Computed values

NaZn2AlTe4 [I-42m] was studied in HISS, where its C13 equals 34.61 GPa, its C33 equals 52.07 GPa, its C44 equals 19.07 GPa, its Poisson's ratio (Hill) equals 0.339, its speed of sound (longitudinal, polycrystalline) equals 3.623 km s⁻¹ and its S-wave velocity of the polycrystalline material equals 1.789 km s⁻¹.
Within DFT (PBEsol), Au4Co3 [I4/mmm] is found to have a C13 of 165.5 GPa, a C33 of 205.3 GPa, a C44 of 56.88 GPa, a maximum local spin moment of 1.816 Bohr magnetons, a Poisson's ratio (Hill) of 0.385 and a speed of sound (longitudinal, polycrystalline) of 3.927 km s⁻¹.
Within rev-vdW-DF2, rhombohedral AsSeCl [R3m] is found to have a C13 of 12.34 GPa, a C33 of 35.65 GPa, a C44 of 8.23 GPa and a Poisson's ratio (Hill) of 0.274.
tetragonal CaLaPd [I4mm] was studied in DFT (PBEsol), where its C13 equals 21.55 GPa, its C33 equals 45.08 GPa, its C44 equals 14.43 GPa, its intraband plasma frequency ωp (isotropic average) equals 3.469 eV, its ωp (basal plane) equals 3.608 eV and its Drude plasma energy ħω_p along the c axis equals 3.174 eV.
Within HSE06 hybrid DFT, rhombohedral Sc2Ti3Ir [R-3m] is found to have a C13 of 90.60 GPa, a C33 of 205.9 GPa, a C44 of 59.17 GPa, a maximum local spin moment of 0.878 Bohr magnetons, a Poisson's ratio (Hill) of 0.330 and a speed of sound (longitudinal, polycrystalline) of 5.318 km s⁻¹.
Within DFT (PBEsol), tetragonal RuPdZn2 [P4/mmm] is found to have a C13 of 174.4 GPa, a C33 of 223.9 GPa, a C44 of 115.4 GPa, an intraband plasma frequency ωp (isotropic average) of 5.233 eV, an ωp (basal plane) of 5.455 eV and a Drude plasma energy ħω_p along the c axis of 4.760 eV.
Within DFT (PBEsol), tetragonal VRuCo2 [P4/mmm] is found to have a C13 of 212.9 GPa, a C33 of 430.8 GPa, a C44 of 212.9 GPa, a Poisson's ratio (Hill) of 0.273, a speed of sound (longitudinal, polycrystalline) of 7.060 km s⁻¹ and a S-wave velocity of the polycrystalline material of 3.943 km s⁻¹.
Within DFT (PBEsol), rhombohedral Cs4BeAs2 [R-3m] is found to have a C13 of 5.93 GPa, a C33 of 33.14 GPa, a C44 of 4.66 GPa, a Poisson's ratio (Hill) of 0.303, a speed of sound (longitudinal, polycrystalline) of 2.397 km s⁻¹ and a S-wave velocity of the polycrystalline material of 1.275 km s⁻¹.
SrAuNiZn [R3m] was studied in DFT (PBEsol), where its C13 equals 20.51 GPa, its C33 equals 80.41 GPa, its C44 equals 10.25 GPa, its intraband plasma frequency ωp (isotropic average) equals 4.520 eV, its ωp (basal plane) equals 5.204 eV and its Drude plasma energy ħω_p along the c axis equals 2.671 eV.
Within DFT (PBEsol), TiRhAl2 [P-6m2] is found to have a C13 of 106.5 GPa, a C33 of 266.3 GPa, a C44 of 99.19 GPa, a Poisson's ratio (Hill) of 0.268, a speed of sound (longitudinal, polycrystalline) of 6.508 km s⁻¹ and a S-wave velocity of the polycrystalline material of 3.661 km s⁻¹.
Within DFT (PBEsol), tetragonal CsLiCdS2 [I-4m2] is found to have a C13 of 15.71 GPa, a C33 of 41.54 GPa, a C44 of 13.31 GPa, a Poisson's ratio (Hill) of 0.248, a speed of sound (longitudinal, polycrystalline) of 3.452 km s⁻¹ and a S-wave velocity of the polycrystalline material of 1.998 km s⁻¹.
Within DFT-LDA, tetragonal Cd2ZnSeTe2 [I-4m2] is found to have a C13 of 43.99 GPa, a C33 of 67.56 GPa, a C44 of 25.36 GPa, a Poisson's ratio (Hill) of 0.339, a speed of sound (longitudinal, polycrystalline) of 3.615 km s⁻¹ and a S-wave velocity of the polycrystalline material of 1.786 km s⁻¹.
Within DFT (PBEsol), tetragonal Hf2MoSb [P4/mmm] is found to have a C13 of 99.33 GPa, a C33 of 243.3 GPa, a C44 of 67.00 GPa, an intraband plasma frequency ωp (isotropic average) of 4.696 eV, an ωp (basal plane) of 4.192 eV and a Drude plasma energy ħω_p along the c axis of 5.570 eV.
Within r2SCAN meta-GGA, LiScSSe [P3m1] is found to have a C13 of 25.55 GPa, a C33 of 85.10 GPa, a C44 of 5.11 GPa and a Poisson's ratio (Hill) of 0.348.
Within DFT (PBEsol), rhombohedral BeCd2Zn5Se8 [R3m] is found to have a C13 of 39.76 GPa, a C33 of 118.8 GPa, a C44 of 21.28 GPa, a Poisson's ratio (Hill) of 0.323, a speed of sound (longitudinal, polycrystalline) of 4.196 km s⁻¹ and a S-wave velocity of the polycrystalline material of 2.146 km s⁻¹.
Within DFT (PBEsol), Co4Cu5 [I4/mmm] is found to have a C13 of 168.5 GPa, a C33 of 247.5 GPa, a C44 of 115.0 GPa, a maximum local spin moment of 1.611 Bohr magnetons, a Poisson's ratio (Hill) of 0.329 and a speed of sound (longitudinal, polycrystalline) of 5.628 km s⁻¹.
Ba2SeH2 [P-3m1] was studied in DFT-LDA, where its C13 equals 26.18 GPa, its C33 equals 64.45 GPa, its C44 equals 21.60 GPa, its Poisson's ratio (Hill) equals 0.276, its speed of sound (longitudinal, polycrystalline) equals 3.695 km s⁻¹ and its S-wave velocity of the polycrystalline material equals 2.055 km s⁻¹.
tetragonal BaZrCo2 [P4/mmm] was studied in HSE06 hybrid DFT, where its C13 equals 24.34 GPa, its C33 equals 87.66 GPa, its C44 equals 24.91 GPa, its maximum local spin moment equals 1.775 Bohr magnetons, its Poisson's ratio (Hill) equals 0.238 and its speed of sound (longitudinal, polycrystalline) equals 3.750 km s⁻¹.
tetragonal Cu2Co2PtNi [P4/mmm] was studied in DFT (PBEsol), where its C13 equals 177.6 GPa, its C33 equals 238.0 GPa, its C44 equals 143.8 GPa, its maximum local spin moment equals 1.724 Bohr magnetons, its Poisson's ratio (Hill) equals 0.304 and its speed of sound (longitudinal, polycrystalline) equals 5.339 km s⁻¹.
Within DFT (PBEsol), In3GaAlP5 [R3m] is found to have a C13 of 40.72 GPa, a C33 of 142.1 GPa, a C44 of 32.71 GPa, a Poisson's ratio (Hill) of 0.282, a hardness (Vickers, empirical estimate) of 5.613 GPa and a speed of sound (longitudinal, polycrystalline) of 5.367 km s⁻¹.
Within DFT (PBEsol), rhombohedral LiThNTe [R-3m] is found to have a C13 of 39.03 GPa, a C33 of 117.8 GPa, a C44 of 43.25 GPa, a Poisson's ratio (Hill) of 0.265, a speed of sound (longitudinal, polycrystalline) of 4.059 km s⁻¹ and a S-wave velocity of the polycrystalline material of 2.294 km s⁻¹.
tetragonal HfIn2 [P4/mmm] was studied in DFT (PBEsol), where its C13 equals 59.73 GPa, its C33 equals 171.2 GPa, its C44 equals 20.65 GPa, its intraband plasma frequency ωp (isotropic average) equals 5.282 eV, its ωp (basal plane) equals 5.783 eV and its Drude plasma energy ħω_p along the c axis equals 4.101 eV.
tetragonal Ag2AuIn [P4/mmm] was studied in DFT (PBEsol), where its C13 equals 98.41 GPa, its C33 equals 135.7 GPa, its C44 equals 35.47 GPa, its intraband plasma frequency ωp (isotropic average) equals 8.367 eV, its ωp (basal plane) equals 8.608 eV and its Drude plasma energy ħω_p along the c axis equals 7.861 eV.
Within DFT (PBEsol), tetragonal Ti3Mo2Co [P4/mmm] is found to have a C13 of 129.6 GPa, a C33 of 290.7 GPa, a C44 of 35.61 GPa, a maximum local spin moment of 0.411 Bohr magnetons, a Poisson's ratio (Hill) of 0.402 and a speed of sound (longitudinal, polycrystalline) of 5.596 km s⁻¹.